First-principles data

cubic Ga₃AlP₄ in P-43m, point defect Au_Al, an ordered alloy; DFT (r2SCAN); shortest Au–P separation, defect charge -1 2.40 Å; Au dopant offset from the lattice site at q = -1 0.02 Å; shortest Au–P separation, defect charge -2 2.40 Å; Au dopant offset from the lattice site at q = -2 0.02 Å